Computed values

KLaSn2O6 in P4/mmm
functional: r2SCAN
K$_0$: 168 GPa

CuSnO$_2$ in P4mm
functional: PBE+D3(BJ)
K$_0$: 39 GPa

rock-salt barium selenide
functional: r2SCAN
K$_0$: 39 GPa
experiment: bulk modulus = 39.6 GPa (298 K, isothermal)

FeCr2Te4 in Fd-3m
functional: MACE-MPA-0 (machine-learned potential)
K$_0$: 42 GPa

ScYAl2N4 in Pm
functional: PET-OMat-S (machine-learned potential)
K$_0$: 141 GPa

Ga$_2$AlN$_3$ in I$\bar{4}$m2
functional: PBE
K$_0$: 179 GPa

Cd3S2Se in P3m1, at 3 GPa
functional: PET-OMat-S (machine-learned potential)
K$_0$: 64 GPa

WMo$_4$S$_{10}$ in Cm
functional: PET-OMat-S+D3(BJ) (machine-learned potential)
K$_0$: 58 GPa

In4GaAlN6 in P3m1
functional: GFN1-xTB (tight binding)
K$_0$: 83 GPa

TaMo in Cmmm
functional: PBE
K$_0$: 225 GPa

MgCdZn$_2$O$_4$ in Amm2
functional: PBE
K$_0$: 104 GPa

Nb$_2$SiN in P4/mmm
functional: PBEsol
K$_0$: 209 GPa

NaLiSc$_2$Se$_4$ in P4/mmm
functional: PET-OMAD-S (machine-learned potential)
K$_0$: 61 GPa

SrWO4 in I41/amd
functional: r2SCAN
K$_0$: 68 GPa
experiment: SrWO4 (I41/a): bulk modulus = 64 GPa

alpha-tungsten trioxide in P4/nmm
functional: PET-OMAD-S (machine-learned potential)
K$_0$: 173 GPa
experiment: WO3 (P21/c): bulk modulus = 27 GPa

Cd4SSeTe2 in P2/m, #10
functional: PET-MAD-S 1.6 (machine-learned potential)
K$_0$: 59 GPa

CdZn3Se2Te2 in Pm
functional: Stillinger-Weber (force field)
K$_0$: 64 GPa

In$_6$PAs$_5$ in Pm
functional: MACE-MPA-0 (machine-learned potential)
K$_0$: 55 GPa

Ti$_3$V$_3$Al$_2$C$_4$ in P3m1
functional: MACE-MPA-0 (machine-learned potential)
K$_0$: 199 GPa

Mn$_2$PtPdNi$_4$ in Pmmm
functional: MACE-MPA-0 (machine-learned potential)
K$_0$: 180 GPa

Rb$_2$WI$_6$ in Fm$\bar{3}$m
functional: r2SCAN
K$_0$: 13 GPa

In$_2$GaAlSe$_6$ in P$\bar{6}$m2
functional: PBEsol
K$_0$: 64 GPa

Zn$_2$SnGeO$_6$ in R3
functional: rigid-ion Morse (force field)
K$_0$: 210 GPa

Nb6CN2 in P312
functional: PET-MAD-S 1.6 (machine-learned potential)
K$_0$: 217 GPa

InGaAlN$_3$ in Cm
functional: PET-OMat-S (machine-learned potential)
K$_0$: 155 GPa

La2ZnSiO6 in P4/mmm
functional: PET-OMat-S (machine-learned potential)
K$_0$: 169 GPa

B20 ruthenium monosilicide
functional: PBEsol
K$_0$: 231 GPa

GaAlN$_2$ in R3m
functional: PBE
K$_0$: 182 GPa

LaPdInGa in Cmmm
functional: MACE-MPA-0 (machine-learned potential)
K$_0$: 68 GPa

Hf$_3$Mo$_2$CrN$_6$ in P3m1
functional: SevenNet-l3i5 (machine-learned potential)
remark: not the ground state
K$_0$: 238 GPa

MgZn$_2$O$_3$ in P3m1
functional: PBE
K$_0$: 124 GPa

Sn$_2$SSe in P4/mmm
functional: PW91
K$_0$: 52 GPa